Task: estimate the r²SCAN+U+rVV10 result for Ni-lizardite (Ni3Si2O5(OH)4).
Answer: average on-site plus induced spin moment μs per Ni 2 μ_B

Task: estimate the DFT-r2SCAN result for tetragonal Zr2CuAl (space group P4/mmm).
Answer: optical absorption per unit volume of a small spherical particle in water between 400 and 700 nm 17 μm²/μm³ and optical absorption per unit volume of a small spherical particle in water between 700 and 1350 nm 4.6 μm²/μm³

Task: estimate the DFT-r2SCAN result for cubic Sr12Au6Sn (space group Im-3).
Answer: nearest-neighbour Au–Au distance 2.81 Å, first-neighbor distance r(Sr–Au) 3.08 Å and first-neighbor distance r(Sr–Sn) 3.87 Å

Task: estimate the DFT-r2SCAN result for tetragonal YFe4Ga8 (space group I4/mmm).
Answer: calculated bandgap 0.0 eV

Q: What does DFT-r2SCAN give for EuPd3 (space group Pm-3m)?
A: The lightness in the CIE L*a*b* color space is 72, the redness (a*) is 1, the CIELAB b* (+ yellow, − blue) is 4 and the chroma C* is 4.

Task: estimate the DFT-r2SCAN result for tetragonal BaHg4 (space group I4/mmm).
Answer: lightness in the CIE L*a*b* color space 84, redness (a*) 0.00, CIELAB b* (+ yellow, − blue) 4 and chroma C* 4

Task: estimate the r²SCAN + spin-orbit coupling result for tetragonal Cs3MnBr7 (space group P4/mbm).
Answer: manganese orbital moment m_orb for S ∥ c 0.041 μ_B and orbital contribution to the Mn magnetic moment with spins oriented along the a axis 0.045 μ_B

Task: estimate the r²SCAN+rVV10 result for orthorhombic ThSe2 (space group Pnma).
Answer: single-crystal elastic constant C44 22.0 GPa, single-crystal elastic constant C55 34.0 GPa and single-crystal elastic constant C66 47.9 GPa